| crystal | space group | system | functional | calculated direct gap Eg,dir [eV] |
|---|---|---|---|---|
| potassium tantalum niobium oxide (K6TaNbO16) | C2 | ε_biax = -3% in the (001) plane | PBE | 3.061 |